| compound | system | functional | remark | energy relative to the wurtzite phase [meV per formula unit] |
|---|---|---|---|---|
| Yb-doped zinc-blende AlN (33.3% of cations replaced) | zero pressure, one Al₃₂Yb₁₆N₄₈ SQS | r²SCAN+rVV10 | not checked against measurements | 100.8 |
| layered hexagonal Al₀.₇₅Sc₀.₂₅N co-doped with 4.17 cat% Ca and 4.17 cat% Zr, held flat | zero pressure, one Al₃₂Sc₁₂Zr₂Ca₂N₄₈ SQS | DFT (LDA) | not checked against measurements | 53.8 |
| layered hexagonal (held flat) GaN with B on 2.08% of the cation sites | stress-free, one quasi-random Ga47BN48 cell | DFT-PBEsol | not checked against measurements | 460.6 |
| Nd-doped zinc-blende GaN (4.17% of cations replaced) | zero pressure, one Ga₄₆Nd₂N₄₈ SQS | DFT-PBEsol | not checked against measurements | 17.4 |
| layered hexagonal phase of Al₀.₆₇Sc₀.₃₃N with germanium on 18.8% of the cation sites and a compensating cation-vacancy concentration of 6.25% of those sites, constrained to stay flat | zero pressure, one Al₂₀Sc₁₆Ge₉N₄₈ SQS | DFT-r2SCAN | not checked against measurements | 129.9 |
| GaN in the NaCl (B1) structure with 12.5% hafnium on the metal sites and compensating metal vacancies on 4.17% of them | zero pressure, one Ga₄₀Hf₆N₄₈ SQS | HSE06 on r²SCAN+rVV10 geometries | the same calculation in r2SCAN+rVV10 missed its lab check | 635.2 |
| GaN in the NaCl (B1) structure containing 8.33% indium on the metal sites | zero pressure, one Ga₄₄In₄N₄₈ SQS | HSE06 on r²SCAN+rVV10 geometries | the same calculation in r2SCAN+rVV10 missed its lab check | 927.3 |
| AlN:In (layered hexagonal, planarity enforced, 25% of all cation sites, alternate (0001) planes doped) | no applied stress or strain, modeled with an Al₃₆In₁₂N₄₈ cell | HSE06 on r²SCAN+rVV10 geometries | not checked against measurements | 381.4 |
| zinc blende GaN with Sc on 29.2% of the cation sites | stress-free, one quasi-random Ga34Sc14N48 cell | r²SCAN+rVV10 | not checked against measurements | 56.4 |
| (Zn, Hf)-codoped GaN in the rocksalt structure (8.33% and 8.33% of cation sites, respectively) | zero pressure, one Ga₄₀Zn₄Hf₄N₄₈ SQS | r²SCAN+rVV10 | this method missed its lab check | 689.6 |
| layered hexagonal GaN co-doped with 4.17 cat% Ca and 4.17 cat% Si, held flat | zero pressure, one Ga₄₄Ca₂Si₂N₄₈ SQS | DFT (LDA) | not checked against measurements | 459.5 |
| layered hexagonal phase of Al₀.₇₅Sc₀.₂₅N with germanium on 6.25% of the cation sites and a compensating cation-vacancy concentration of 2.08% of those sites, constrained to stay flat | zero pressure, one Al₃₂Sc₁₂Ge₃N₄₈ SQS | DFT (LDA) | not checked against measurements | 93.0 |